With DD-PBE0 on HSE06 geometries, we obtain for Va_{Ga}-Sn_{Ga} in cubic GaAs (charge 0, spin 1, about Cs symmetry, nucleus: As with 4 Ga at 2.45 to 2.48 Å, 4.1 Å from the atom with the most spin, mean of 2 alike) (remark: probably depends on the cell's size) a quadrupole coupling eQVzz/h of ⁷⁵As of 13.2 MHz and a net spin on the atom (in its Voronoi cell) of 0.046 electrons.